Calculated properties

| compound | symmetry | method | remark | result |
|---|---|---|---|---|
| F4Gd3O4Y | Cm, #8 | DFT (PBEsol) | - | volume 13.4 Å³/atom |
| Ca4Cl5P | C2/m, #12 | DFT (r2SCAN) | - | lowest optical phonon at the zone centre (negative if imaginary) 59.72 cm⁻¹; mean electronic relative permittivity 3.309; long-wavelength refractive index (mean over directions) 1.819 |
| strontium peroxide | Cmcm, #63 | DFT (PBEsol) | - | static dielectric constant 6.9 |
| intermetallic WRuAl | P3112, #151 | SevenNet-l3i5 (machine-learned potential) | without LO-TO splitting | highest zone-center phonon 322 cm-1 |
| TiRhAl2 | P-6m2 | DFT (LDA) | - | elastic constant C13 114.9 GPa; elastic constant C33 276.3 GPa; elastic constant C44 100.9 GPa; Poisson's ratio (Hill average) 0.277; longitudinal speed of sound in a polycrystal 6.535 km/s; transverse speed of sound in a polycrystal 3.627 km/s |
| Cu3RbSSe | P3m1, #156 | hybrid DFT (HSE06) | - | calculated smallest direct gap 2.895 eV |
| VMoIrRh | Pmmm | hybrid DFT (HSE06) | - | formation energy -0.40 eV/atom |
| intermetallic HfAgInSn | Pmmm, #47 | hybrid DFT (HSE06) | doubtful: it includes the strain energy of another functional's geometry | formation energy -0.15 eV/atom |